With r²SCAN ΔSCF, we obtain for an In atom (with a share of the trapped electrons; neighbours O at 2.11, 2.11, 2.13 and 2.28 Å; nearest metal In at 3.11 Å; 2.1 Å from the defect) at an O vacancy (charge 0; the missing O was bonded to 2 In, 1 Ga and 1 Zn; nearest metals In at 1.9 Å, Zn at 2.0 Å, Ga at 2.0 Å, In at 2.1 Å and Zn at 3.3 Å) in amorphous InGaZnO4 (remark: not checked against measurements; a learned potential made the glass) a core-level In 3d binding-energy shift (relative to its element's mean in the defect-free film) of -0.19 eV.
With transition-state theory on rev-vdW-DF2//r²SCAN+rVV10, we obtain for the reaction [C2H3O2]* + MoCp2H2 → H* + [C2H3O2]MoH(C5H5)2* (MoCp2H2 = bis(cyclopentadienyl)dihydridomolybdenum) at a full inhibitor layer of acetic acid (bound by AcOH + OH* → C2H3O2* + H2O; 5.4 per nm²), less one molecule per cell, on a-Al₂O₃ with a surface OH coverage of 7.2 per nm² (surface cell area 1.11 nm², p = 10 Pa) (remark: not checked against measurements; from a constrained structure, not a true saddle; one patch of a glass that a learned potential made; the reference layer relaxed to a lower form; the slab has a lower form; with estimated vibrations) a Arrhenius activation energy of the reaction from the adsorbed state (250 °C) of 2.05 eV, a log10 of the rate constant of the reaction from the adsorbed state in s⁻¹ (250 °C) of -7.5, a log10 of the reverse rate constant in s⁻¹ (250 °C) of 10.8 and a log10 of the forward rate per site in s⁻¹, ignoring the reverse reaction (250 °C) of -15.0.
Calculations on interstitial Fe at the Lomer edge dislocation in Si (space group Fd-3m) (Burgers vector 1/2⟨110⟩, line along ⟨110⟩, glide plane (001), core structure: 5/7 ring, one defect per 15.4 Å of line) with r2SCAN (remark: this method missed its lab check; the crystal between the cell's cores is strongly sheared) yield a binding energy to the dislocation (positive if they attract, Fermi level 0.21 eV above the valence band) of 0.23 eV and a binding energy to the dislocation (positive if they attract, Fermi level 0.54 eV above the valence band) of 0.22 eV.
Calculations on oxygen substituting for carbon next to an oxygen interstitial in 4H-SiC (space group P6₃mc, no. 186) (4H polytype, charge +1, spin 1/2, on the hexagonal site of C, about Cs symmetry, nucleus: O with 1 C at 1.43 Å and 1 Si at 1.59 Å, part of the defect, 2.39 Å from the atom with the most spin) with HSE06 (remark: this charge is never the stable one) yield an isotropic ¹⁷O hyperfine coupling a of -33.3 MHz, an axial ¹⁷O hyperfine coupling b (A∥ = a + 2b) of -3.35 MHz, a quadrupole coupling eQVzz/h of ¹⁷O of -8.31 MHz, a field-gradient asymmetry η of 0.42, a net spin on the atom (in its Voronoi cell) of 0.029 electrons and a net s spin on the atom (in its PAW sphere) of 0.004 electrons.
Calculations on a surface N atom (bonded to 5 Ti, and to Si of the adsorbate; level with the adsorbate-free surface's top heavy atom) beside intact adsorbed SiH3(NiPr2) on clean TiN(100) slab (areal coverage of 0.86 per square nanometer) with r²SCAN+rVV10 yield a shortest bond length N-Ti of 2.13 Å, a longest bond length N-Ti of 2.24 Å and a bond length N-Si (to the adsorbate) of 1.76 Å.
Calculations on the gas-phase dissociative electron attachment e⁻ + Sn(CH2tBu)Cl3 → SnCl3 + CH2tBu⁻ with PBE0-D3(BJ)//ωB97X-D3(BJ) (remark: not checked against measurements) yield a thermochemical threshold energy at 0 K of 2.81 eV.
Calculations on tungsten segregated at the Ru(0001)∥O-terminated α-quartz SiO₂(0001) coincidence interface (A = 0.82 nm² per solute, coincidence lattice of 13:4 surface meshes, azimuthal rotation 13.9°, SiO₂ strained by -0.9% and -0.9%) with RPBE (remark: the same calculation in r2SCAN missed its lab check; an idealized interface, with no sites tried inside the SiO2; the fracture surfaces are metastable; the bare oxygen-rich face may have a lower form) yield a Rice-Wang change in the work of separation per solute atom (negative if embrittling) (solute on the Ru fracture surface) of 0.83 eV.
With r²SCAN on HSE06 geometries, we obtain for boron substituting for silicon next to a vacancy on the silicon sublattice in zinc-blende SiGe (space group F4̄3m, no. 216) (an ordered alloy, charge -1, spin 1, about Cs symmetry, nucleus: Si with 4 Ge at 2.40 to 2.41 Å, 9.67 Å from the atom with the most spin, mean of 2 alike) (remark: the isotropic part lacks core polarization) an isotropic ²⁹Si hyperfine coupling a of -6.83 MHz and an axial ²⁹Si hyperfine coupling b (A∥ = a + 2b) of -1.21 MHz.
With DD-PBE0, we obtain for O_i in a-In-Zn-O (In:Zn = 1:2) (site optimized at q = 0 to a peroxide unit, with Zn neighbors 2.04, 2.05 and 2.11 Å from one O and 2.01 and 2.02 Å from the other) (remark: a learned potential made the glass; not checked against measurements, and a related check on crystals missed; a single hole may be bound too weakly; one site in one model) an effective correlation energy U of -0.79 eV.
Calculations on the reaction MoO2Cl* + H2 → MoHO2* + HCl on amorphous WO3 with 4.1 OH per nm² (a model of tungsten's native oxide), carrying the product of O-H* + MoO2Cl2 → O-MoO2Cl* + HCl (surface cell area 1.46 nm², p = 10 Pa) with transition-state theory on HSE06-D3(BJ)//r²SCAN+rVV10 (remark: not checked against measurements; a lower path may exist; one patch of a glass that a learned potential made; the precursor's own reaction is doubtful) yield a Arrhenius activation energy of the reaction from the adsorbed state (250 °C) of 1.26 eV, a log10 of the rate constant of the reaction from the adsorbed state in s⁻¹ (250 °C) of -2.8, a log10 of the reverse rate constant in s⁻¹ (250 °C) of 8.6 and a log10 of the reaction probability per collision (250 °C) of -15.0.
With r²SCAN+rVV10, we obtain for polar orthorhombic (space group No. 29) ZrO₂ co-substituted with Y (6.25% of cation sites) and Ti (3.12% of cation sites) plus compensating O-site vacancies (1.56% of O sites) (fully relaxed, one Zr₂₉Y₂TiO₆₃ special quasirandom structure (SQS), single-domain, x_1 along the long axis and x_3 along P, with P referenced to fluorite) a clamped-ion elastic constant C33 of 420 GPa.
Calculations on an iron interstitial in monoclinic Ga₂O₃ (at the global minimum of its migration energy profile) with PBEsol (remark: a rival form or path lies close; not checked against measurements) yield a relaxation volume (charge +2, Fermi level at the valence band top) of 14.9 Å³ and a relaxation volume (charge +2, Fermi level at the conduction band bottom) of 29.5 Å³.
Calculations on the gas-phase reaction CH3CH2I → C2H4 + HI with RPBE//PBE0-D3(BJ) (remark: not checked against measurements) yield a reaction enthalpy at 298 K of 74.1 kJ/mol.
With r²SCAN+rVV10, we obtain for a C atom (in CH3; bonded to 3 H, and to 2 Rh of the surface; one of 2 alike) of reacted SiMe3(NHSiMe3) (split into C4H13NSi2 (on Rh) and 2 × CH3 (on Rh)) on bare Rh(111) (coverage 1.01 per nm²) (remark: other products may be lower) a shortest bond length C-H of 1.09 Å, a longest bond length C-H of 1.17 Å, a shortest bond length C-Rh (to the surface) of 2.14 Å, a longest bond length C-Rh (to the surface) of 2.26 Å and a height above the adsorbate-free surface's top heavy atom of 1.9 Å.
With transition-state theory on optB88-vdW//r²SCAN+rVV10 (no better than guessing on published processes), we obtain for the initial uptake of tricarbonyl(trimethylenemethane)ruthenium after the inhibitor trimethoxy(propyl)silane (100 Pa; a full layer wherever it stays) on TiSi₂(001) (C54, bare) vs. SiO₂ (amorphous, 4.1 OH/nm²) (precursor partial pressure 10 Pa) (remark: r2SCAN+rVV10 missed its lab check on sticking probabilities; first steps on ideal surfaces, not a film's selectivity; one patch of a glass that a learned potential made; the reference surface relaxed to a lower form; the slab has a lower form; this approach missed its lab check on selectivity; uptake on TiSi2(001) is rough) a log10 of the uptake rate on TiSi2(001) over that on SiO2 (350 °C) of 14.4.
With r²SCAN+rVV10 with PBEsol's Born charges and ε∞, we obtain for rutile TiO2 with 2 In for Ti and 2 F for O in 8 formula units (lowest arrangement found, stress-free, space group Amm2, the ideal rutile cell's axes a ≤ b, single domain at 0 K and fixed strain) (remark: this method missed its lab check; undoped rutile TiO2 comes out much too soft) a mean static permittivity of 53.2, a static permittivity along a of 60.3, a static permittivity along b of 60.3 and a static permittivity along c of 39.1.
With HSE06 on r²SCAN+rVV10 geometries, we obtain for zinc blende Al0.83Sc0.17N with O on 6.25% of the anion sites and compensating vacancies on 2.08% of the cation sites (stress-free, one quasi-random Al39Sc8N45O3 cell) (remark: not checked against measurements) a highest filled level relative to the wurtzite phase's (aligned at the anions) of 0.52 eV and a lowest empty level relative to the wurtzite phase's (aligned at the anions) of -0.99 eV.
With r²SCAN-D4//ωB97X-D3(BJ), we obtain for the gas-phase dissociative ionization e⁻ + SiMe3(vinyl) → SiMe2(vinyl) + CH3⁺ + 2 e⁻ (remark: not checked against measurements) a thermochemical threshold energy at 0 K of 13.65 eV.
Calculations on ZrO₂:Al,W (12.5 and 6.25 cat%, respectively) in the monoclinic P21/c phase (fully relaxed, single Zr₂₆Al₄W₂O₆₄ SQS) with HSE06 yield a mean static permittivity (at fixed strain) of 21.6, a lowest principal static permittivity (at fixed strain) of 16.2, a middle principal static permittivity (at fixed strain) of 20.6 and a highest principal static permittivity (at fixed strain) of 27.9.
With LDA, we obtain for wurtzite Al0.83Sc0.17N with La on 4.17% of the cation sites (stress-free, one quasi-random Al38Sc8La2N48 cell) a longitudinal sound speed along c at open circuit of 9.12 km/s.
Calculations on substitutional As on the Ga site at the (111) intrinsic stacking fault in GaN (space group F4̄3m, no. 216) (charge state 0) with r2SCAN (remark: not checked against measurements; a lower structure may be missing) yield a segregation energy (on the site nearest the fault plane, negative if bound) of -0.130 eV, a segregation energy (on the lowest site near the fault, negative if bound) of -0.156 eV and a change in the fault energy per 1% of sites (estimated for a dilute random solution) of -9.4 mJ/m².
With r²SCAN+rVV10, we obtain for an O atom (in C2H3O2; bonded to C, and to Hf of the surface; one of 2 alike) of reacted acetic acid (split into C2H3O2 (on Hf) and H (on O)) on amorphous HfO2 with 6.7 F per nm² (coverage 0.84 per nm²) (remark: one small patch, and a learned potential made the glass; the surface is metastable, as it has a lower form; other products may be lower) a bond length O-C of 1.27 Å, a bond length O-Hf (to the surface) of 2.19 Å and a height above the adsorbate-free surface's top heavy atom of -1.3 Å.
Calculations on an F atom (in F4H2NW; bonded to W; accepting 2 H bonds from O; one of 4 alike) of the adsorbed product of the step O-WF5* + NH3 → O-WF4(NH2)* + HF (earlier: WF6 binds at O-H and loses F as HF) on α-cristobalite SiO2(101) with 4.9 single silanols per nm² (coverage 0.61 per nm²) with PBEsol ΔSCF on r²SCAN+rVV10 geometries (remark: its lab check passed, but had no case like this; the product may have lower forms) yield a core-level F 1s binding energy (from the vacuum level of the adsorbate-free surface, calibrated to one measured line) of 691.31 eV.
Calculations on m-phase Hf₀.₅Zr₀.₅O₂ with P21/c symmetry (lattice-matched to the polar phase's (101) plane under -3% biaxial strain, own minimum-energy orientation, cation disorder from a single Hf₁₆Zr₁₆O₆₄ SQS) with r²SCAN+rVV10 (remark: the monoclinic phase is strongly distorted) yield a mean Born effective charge of Hf of 5.26 e, a mean Born effective charge of Zr of 5.33 e and a mean Born effective charge of O of -2.65 e.
With rev-vdW-DF2, we obtain for dissociation of adsorbed CO into C* and O* on Pt(111) (remark: this method missed its lab check) an activation barrier from the adsorbed reactant of 3.55 eV and an energy of the transition state relative to the gas-phase reactant of 1.63 eV.
With transition-state theory on HSE06-D3(BJ)//r²SCAN+rVV10, we obtain for the reaction O-H* + MoO2Cl2 → O-MoOCl2(OH)* on a-MoO₃ with 4.1 OH/nm² (Mo native oxide model) (surface cell area 1.46 nm², p = 10 Pa) (remark: r2SCAN+rVV10 missed its lab check on sticking probabilities; an approximate top, which may be no true saddle; one patch of a glass that a learned potential made; with estimated vibrations) a log10 of the rate constant of the reaction from the adsorbed state in s⁻¹ (250 °C) of 6.8.
Calculations on the reaction CH3F* → CH3* + F* on Co/Si-terminated CoSi(100) with RPBE//rev-vdW-DF2 yield an activation barrier from the adsorbed reactant of 1.10 eV and an energy of the transition state relative to the gas-phase reactant of 1.16 eV.
With ωB97M-V/SMD//B3LYP-D4, we obtain for the aqueous cleavage of the Si-N bond of Si(NH2)3-N(CH3)2 (a cluster model of SiCN) by F⁻ (3 further explicit waters, etchant at 1 mol/L, associative path) (remark: this method missed its lab check; in ωB97M-V/SMD it lies below a neighboring minimum, so is no barrier from that side) a Gibbs energy of the second transition state relative to the separated reactants (H transfer, 25 °C) of 52.3 kJ/mol.
Calculations on HfAl (space group Cmcm, no. 63) (Al-rich by 0.2 at.%) with RPBE + dilute-defect thermodynamics (remark: the same calculation in r2SCAN missed its lab check on diffusion in compounds; a lower path may exist) yield an effective activation energy at 300 °C of diffusion by the Al vacancy, formation plus migration (along b) of 7.56 eV, an effective activation energy at 300 °C of diffusion by the Hf vacancy, formation plus migration (along b) of 4.06 eV, an effective activation energy at 300 °C of diffusion by the Al antisite-vacancy pair, formation plus migration (along b) of 3.79 eV, an effective activation energy at 300 °C of diffusion by the Hf antisite-vacancy pair, formation plus migration (along b) of 6.94 eV, an effective activation energy at 300 °C of diffusion by the divacancy, formation plus migration (along b) of 6.31 eV and an effective activation energy at 300 °C of diffusion by the Hf interstitial, formation plus migration (along b) of 6.16 eV.
With r²SCAN-D4//ωB97X-D3(BJ), we obtain for the reactant complex of the gas-phase abstraction Ru(CH3)Cp(CO)2 + OH → Ru(CH2)Cp(CO)2 + H2O (2S+1 = 2) (remark: not checked against measurements) an enthalpy at 298 K relative to the separated reactants of -16.6 kJ/mol.
Calculations on migration of the cobalt interstitial in NiSi (space group Pnma, no. 62) (b is the shortest and c the longest lattice vector) with RPBE on r²SCAN geometries (remark: not checked against measurements) yield a migration barrier (within the (100) plane) of 2.24 eV, a migration barrier (in all three dimensions) of 2.48 eV, a solution energy at the highest saddle (against bulk Co) of 2.73 eV, an energy of the true interstitial above the lowest form, where it takes a host atom's site of 0.29 eV and a migration barrier as a true interstitial, never resting on a host atom's site of 2.32 eV.
With r2SCAN, we obtain for single-layer In₂S₃ with an α-In₂Se₃-type structure (at +4% biaxial strain, in a form with sixfold metals and the middle anion moved along a lattice vector, on the polar form's lattice) (remark: not checked against measurements) an energy relative to the polar form of 119.81 meV per 5-atom cell.